* orthorhombic TaV4Pd (Cmmm): MACE-MPA-0 (machine-learned potential) polycrystalline transverse sound velocity 2.495 km s⁻¹, elastic Debye temperature θD 340.6 K
* cubic Na3LiTi4Ir4Sn4 (P-43m): MACE-MPA-0 (machine-learned potential) polycrystalline transverse sound velocity 2.259 km s⁻¹, elastic Debye temperature θD 295.9 K
* hexagonal Hf2Mn3Fe (P6_3/mmc): PBEsol polycrystalline transverse sound velocity 2.361 km s⁻¹, elastic Debye temperature θD 331.5 K
* orthorhombic W2Ru2Cu3Ni (Fmmm): MACE-MPA-0 (machine-learned potential) polycrystalline transverse sound velocity 2.581 km s⁻¹, elastic Debye temperature θD 364.8 K
* orthorhombic La2YAg6Al6 (Fmmm): PET-OMat-S (machine-learned potential) polycrystalline transverse sound velocity 1.842 km s⁻¹, elastic Debye temperature θD 223.2 K
* monoclinic Y2ScIrGa3SnGe (Pm): PET-MAD-S 1.6 (machine-learned potential) polycrystalline transverse sound velocity 2.634 km s⁻¹, elastic Debye temperature θD 320.9 K
* orthorhombic HfZr2Ni4Ge2Si2 (Immm): PET-OMat-S (machine-learned potential) polycrystalline transverse sound velocity 3.281 km s⁻¹, elastic Debye temperature θD 443.6 K
* tetragonal CrFe2Ni5 (I4/mmm): r²SCAN (remark: doubtful: it relaxed to a cell whose proportions differ from the given one's by over 8%) polycrystalline transverse sound velocity 3.129 km s⁻¹, elastic Debye temperature θD 462.1 K
* Sr4SiGe3F4 (Pm): PET-MAD-S 1.6+D3(BJ) (machine-learned potential) polycrystalline transverse sound velocity 2.837 km s⁻¹, elastic Debye temperature θD 343.8 K
* Ba3CaRu4O12 (Amm2): SevenNet-0 (machine-learned potential) polycrystalline transverse sound velocity 2.698 km s⁻¹, elastic Debye temperature θD 382.8 K
* triclinic Zn2HgS3 (P1): r2SCAN+D3(BJ) polycrystalline transverse sound velocity 2.227 km s⁻¹, elastic Debye temperature θD 276.7 K
* Pt3ZnPbSb (Amm2): r²SCAN polycrystalline transverse sound velocity 1.718 km s⁻¹, elastic Debye temperature θD 212.8 K